Computed values

crystal & space group & system & functional & remark & result \\
\hline
Pt$_2$GeSi & Pm, monoclinic & - & PET-OMat-S (machine-learned potential) & - & heat of formation -0.6 eV/atom \\
HfSn$_2$GeO$_8$ & Immm, orthorhombic & substitutional Al impurity at the Sn site (AlSn), 1 in every 4 substituted & PET-OMat-S (machine-learned potential) & - & substitutional energy -1.3 eV \\
MoSSe & P-3m1, trigonal & - & LDA & - & calculated minimum vertical band gap 1.567 eV \\
Hg2SeTe & P3m1 & (11-20) surface, 11.2 Å film & r²SCAN+SOC & doubtful: it includes the strain energy of another functional's geometry & γ$_{surf}$ 0.1 J m⁻² \\
PtPd$_3$Ge$_4$ & Cmc2$_1$, orthorhombic & - & PBE & doubtful: it includes the strain energy of another functional's geometry & heat of formation -0.5 eV/atom \\
NiAl & R-3m & (10-10) surface, 4.7 Å film & PBE & - & density of electronic states g(E) within roughly 0.2 eV on either side of the Fermi level 0.624 states/eV per atom \\
SnSi$_3$O$_8$ & P2, monoclinic & - & rigid-ion Morse (force field) & doubtful: it relaxed to a cell whose proportions differ from the given one's by over 8% & V/N 10 Å³ per atom \\
CsRbSnI$_6$ & F-43m, cubic & - & PBE & - & Γ-point frequency of the computational cell's topmost phonon branch 151.1 cm^-1 \\
InGaAlSb$_3$ & Imm2, orthorhombic & (100) face, 8.9 Å slab & PBE & - & electron affinity χ 4.0 eV \\
GaS & - & substitutional I impurity at the S site (IS) in a sheet, 1 in every 18 substituted & HSE06+D3(BJ) & - & calculated largest energy gap near the Fermi level 2.643 eV; calculated E$_{LUMO}$ − E$_{HOMO}$ 0.000 eV; largest on-site spin moment 0.055 μB \\
WMoS$_2$Te$_2$ & P3m1, trigonal & substitutional In impurity at the Mo site (InMo) (next to 6 Te), In doping level: 16.7% & HSEsol & doubtful: the k-mesh, or the interpolation on it, may be too coarse & total spin magnetic moment of the cell 2.999 μB; largest on-site spin moment 0.951 μB \\
ScHf$_5$ & P-62m, hexagonal & substitutional Nb impurity at the Sc site (NbSc), 1 in every 6 substituted & r2SCAN & doubtful: it includes the strain energy of another functional's geometry & substitutional energy 0.6 eV \\